DFT results

Task: estimate the DFT (r2SCAN) result for an O atom (bonded to 1 In and 2 Ga; 2.81 Å from the defect) at interstitial H (charge -1; as a hydroxyl; nearest metals Ga at 2.2 Å, Zn at 2.4 Å, In at 2.7 Å, Ga at 2.8 Å and Zn at 2.9 Å) in a-InGaZnO4 at a low density of 5.53 g/cm³ (remark: such values missed their lab check; a learned potential made the glass; metals trap two of the electrons, and in HSE06 such forms are almost never as stable as charge +1; includes a lasting rearrangement of the glass).
Answer: quadrupole coupling C_Q of ¹⁷O 5.52 MHz and field-gradient asymmetry η 0.59